Crystal & Case & Theory & Remark & Result \\
\hline
hydroxyl-terminated wurtzite ZnO(0001) with bridging OH at a surface density of 5.6 nm⁻² & surface Zn atom (bonded to 4 O; 1.3 Å below the adsorbate-free surface's top heavy atom; one of 2 alike) beside reacted HF (split into F (on Zn) and H (on O)), coverage 0.92 × 10¹⁴ cm⁻² & r²SCAN ΔSCF on r²SCAN+rVV10 geometries & its lab check passed, but had no case like this; the slab has an unscreened polarization field; the slab's own field lowers the top's lines by roughly 0.2 eV against the substrate's; other products may be lower & core-level Zn 2p3/2 binding-energy shift (relative to the substrate's own line) 0.65 eV; initial-state part of the Zn 2p3/2 shift (relative to the substrate's own line) 0.40 eV \\
amorphous InGaZnO$_4$ surface at a coverage of 6.9 OH per nm² & surface Zn atom (bonded to 4 O; 2.6 Å below the adsorbate-free surface's top heavy atom) beside intact adsorbed HfCl4, coverage 0.86 × 10¹⁴ cm⁻² & PBEsol ΔSCF on r²SCAN+rVV10 geometries & its lab check passed, but had no case like this; one small patch, and a learned potential made the glass; the surface is metastable, as it has a lower form; a bond of the surface opens & core-level Zn 2p3/2 binding-energy shift (relative to the substrate's own line) -0.10 eV \\